Calculations on MnNi$_{15}$Zn$_4$ [P4/mmm] with r2SCAN yield a rigidity modulus of 81 GPa and a Young modulus of 213 GPa.

Calculations on SrCa$_2$O$_3$ [P$\bar{3}$m1] with r2SCAN yield a rigidity modulus of 72 GPa and a Young modulus of 176 GPa.

With r2SCAN, we obtain for PrAuCd [P$\bar{6}$2m] a rigidity modulus of 24 GPa and a Young modulus of 66 GPa.

With r2SCAN, we obtain for Sc4NiIr2 [I4/mmm] a rigidity modulus of 52 GPa and a Young modulus of 134 GPa.

Calculations on Ni$_3$InGa$_2$ [P6/mmm] with PBEsol yield a rigidity modulus of 72 GPa and a Young modulus of 183 GPa.

With r²SCAN+U, we obtain for Ba$_2$MnO$_3$ [C2/c] a rigidity modulus of 36 GPa and a Young modulus of 93 GPa.

With r2SCAN, we obtain for Mn$_2$FeAl$_3$ [C2/m] a rigidity modulus of 66 GPa and a Young modulus of 166 GPa.

Calculations on NaH$_3$Se$_2$O$_6$ (sodium trihydrogen selenite) [P2$_1$/c] with r²SCAN+rVV10 yield a rigidity modulus of 15 GPa and a Young modulus of 38 GPa.

Calculations on MgFeGaO$_4$ [Imma] with r2SCAN yield a rigidity modulus of 77 GPa and a Young modulus of 202 GPa.

Calculations on 4H-gallium monoselenide with r²SCAN+rVV10 yield a rigidity modulus of 20 GPa and a Young modulus of 49 GPa.

Calculations on YIr3P [P4/nmm] with r2SCAN yield a rigidity modulus of 86 GPa and a Young modulus of 230 GPa.

With r2SCAN, we obtain for NaRh2O4 [Pnma] a rigidity modulus of 78 GPa and a Young modulus of 204 GPa.

Calculations on Nb2As4O11 [P-1] with r2SCAN yield a rigidity modulus of 27 GPa and a Young modulus of 62 GPa.

Calculations on PbO$_2$ (plumbic oxide) [Pnma] with r2SCAN yield a rigidity modulus of 41 GPa and a Young modulus of 110 GPa.

Calculations on Si2TeSe [R-3m] with r2SCAN yield a rigidity modulus of 48 GPa and a Young modulus of 112 GPa.

With r2SCAN, we obtain for LiTbSe$_2$ [R$\bar{3}$m] a rigidity modulus of 27 GPa and a Young modulus of 67 GPa.

With r²SCAN+rVV10, we obtain for BaSrMgAs$_2$ [Cmc2$_1$] a rigidity modulus of 26 GPa and a Young modulus of 65 GPa.

Calculations on Sr2CaO3 [P-3m1] with r2SCAN yield a rigidity modulus of 64 GPa and a Young modulus of 159 GPa.

With r²SCAN+U, we obtain for Cu$_3$MgFe$_2$O$_8$ [C2/m] a rigidity modulus of 70 GPa and a Young modulus of 185 GPa.

Calculations on KNiSbO$_4$ [Cm] with r²SCAN+U yield a rigidity modulus of 37 GPa and a Young modulus of 95 GPa.

Calculations on Pr$_2$O$_2$S (praseodymium oxysulphide) [P$\bar{3}$m1] with r2SCAN yield a rigidity modulus of 58 GPa and a Young modulus of 147 GPa.

Calculations on Tb$_2$CoGa$_8$ [P4/mmm] with PBEsol yield a rigidity modulus of 55 GPa and a Young modulus of 137 GPa.

With r2SCAN, we obtain for Ac$_6$IrO$_{12}$ [R$\bar{3}$] a rigidity modulus of 45 GPa and a Young modulus of 120 GPa.

With r2SCAN, we obtain for MnCo [Pm-3m] a rigidity modulus of 119 GPa and a Young modulus of 300 GPa.

Calculations on In3GaO6 [R3] with r²SCAN+rVV10 yield a rigidity modulus of 76 GPa and a Young modulus of 200 GPa.

Calculations on Pd$_5$Cd$_2$In [I4/mmm] with r²SCAN+rVV10 yield a rigidity modulus of 49 GPa and a Young modulus of 132 GPa.

With PBEsol, we obtain for LaMgBi$_2$ [P4/nmm] a rigidity modulus of 25 GPa and a Young modulus of 64 GPa.

Calculations on Ba$_3$SbBO$_3$ [P6$_3$/mmc] with r²SCAN+rVV10 yield a rigidity modulus of 29 GPa and a Young modulus of 73 GPa.

With r²SCAN+rVV10, we obtain for Ga$_3$O$_3$N [R$\bar{3}$m] a rigidity modulus of 110 GPa and a Young modulus of 283 GPa.

With r2SCAN, we obtain for KSmO$_2$ [R$\bar{3}$m] a rigidity modulus of 49 GPa and a Young modulus of 123 GPa.

Calculations on InAlO$_3$ [P6$_3$/mmc] with r2SCAN yield a rigidity modulus of 99 GPa and a Young modulus of 256 GPa.

Calculations on Ca$_5$ZnO$_6$ [C2/m] with r2SCAN yield a rigidity modulus of 70 GPa and a Young modulus of 176 GPa.